DFT results

With PBEsol, we obtain for a (010)-oriented ordered CdS0.25Se0.25Te0.5 surface in Cm (11.0 Å thick film) a mean NN distance of 2.598 Å, a separation of the film's two opposite outermost atomic planes of 9.634 Å and a minimum atomic pair distance r_min of 2.456 Å.
Calculations on the neutral cesium self-interstitial in CsCl-type CsI (periodic cell with 32 atoms) with PBE (remark: doubtful: the moment doesn't fit the electron count, so bands are partly filled on this k-mesh) yield a total spin moment m_s of the cell of 0.750 μ_B and a largest single-site spin moment (m_max) of 0.014 μ_B.
Calculations on a (100)-oriented ordered YSc0.5In0.5N2 surface in I-4m2 (9.6 Å thick film) with PBE0+D3(BJ) yield a theoretical electronic band gap of 2.76 eV.
Calculations on a (10-10)-oriented Mg2ZnO3 surface in P-3m1 (5.2 Å thick film) with PBE+D3(BJ) yield a theoretical electronic band gap of 1.30 eV.
Experimentally, InN (P63mc) has an electron affinity of 5.8 eV. Calculations on a (10-10)-oriented wurtzite InN surface (15.5 Å thick film) with HSE06 yield an electron affinity χ of 4.87 eV.
With LDA, we obtain for a 2D form of 1T-HfSe2 (4-layer stack) an electron affinity χ of 5.35 eV.
With PBE, we obtain for Co5Cu in Cm a volume of 11.0 Å³/atom.
With rev-vdW-DF2, we obtain for the neutral selenium self-interstitial in AlSe in C2/m (Se-rich limit, 36-atom supercell) an E_form of -0.08 eV.
With PBEsol, we obtain for a (10-10)-oriented WN surface in P6_3mc (7.5 Å thick film) a mean NN distance of 1.972 Å, a separation of the film's two opposite outermost atomic planes of 5.929 Å and a minimum atomic pair distance r_min of 1.917 Å.
With MACE-MPA-0 (machine-learned potential), we obtain for the (100) surface of Zr3Ga2 in P4/mbm (7.3 Å film) a surface formation energy of 1.79 J/m^2.
With PBE+D3(BJ), we obtain for a 2D form of BiSbSe2Te in R3m (number of layers: 1) an ionization energy of 5.56 eV.
With PBE, we obtain for a (100)-oriented TaPtSi2 surface in Pmn2_1 (7.0 Å thick film) an ionization energy of 4.56 eV.
With PBEsol, we obtain for a neutral vacant gallium site in zinc-blende GaP in F-43m (Ga-rich limit, 32-atom supercell) an E_form of 4.39 eV.
With PBEsol, we obtain for a (010)-oriented PdSeS surface in P2_12_12_1 (5.8 Å thick film) an electron affinity χ of 4.65 eV.
Calculations on the (10-10) surface of GeHfO4 in P63mc (5.2 Å film) with revPBE yield an ionization energy of 5.43 eV.
Calculations on a neutral vacant tungsten site in WTaSe3Te in P3m1 (relative to the pure elements, supercell of 24 atoms) with vdW-DF-cx (remark: doubtful: it includes the strain energy of another functional's geometry) yield an E_form of 4.34 eV.